DFT results

* Li4CdGe2TeSe6 [Cc]: r2SCAN+rVV10 density 4.22 g/cm³, energy above competing phases 7 meV/atom, cohesive energy 3.31 eV/atom
* MnPt [Pnma], (010) slab: r2SCAN surface energy 1.59 J/m²
* Ca5Pd7O12 [Pmma]: r2SCANh volume 11.9 Å³ per atom
* ordered Zr0.25Ti0.75Ru [Im-3m]: r2SCAN, with faces that a learned potential relaxed and DFT didn't formation energy of a 5 nm particle, from slabs that a learned potential relaxed and DFT didn't -0.408 eV per atom
* Ca3HfZrO7 [P21]: r2SCAN calculated least direct gap 4.86 eV
* LiAl4Sb4Br [Pmn21]: r2SCAN+rVV10 shear modulus 18 GPa, Young's modulus 48 GPa
* Bi14Mo5O36 [C2]: r2SCAN bulk modulus 73 GPa
* Y2WO6 [P212121], (120) surface: the study of adsorption in HSE06 (starting from r2SCAN's structures) adsorption energy of OH by HSE06 0.90 eV
* GaAl2Ge2As3 [R3m]: r2SCAN shear modulus 47 GPa, Young's modulus 117 GPa
* Hf4TaIr2Cu3Al2Sn3 [C2]: r2SCAN bulk modulus 137 GPa
* Rb2GeCl4 [Pnma]: r2SCAN+rVV10 density 3.04 g/cm³, energy above competing phases 5 meV/atom, cohesive energy 3.33 eV/atom
* Ta2SiC3 [P-3m1], dilute Cu solute: r2SCAN heat of solution of Cu 0.82 eV, heat of solution of Cu at saturation 0.87 eV, change of volume by one atom of Cu 5.6 Å³, excess of the heat at saturation over that from the element 0.05 eV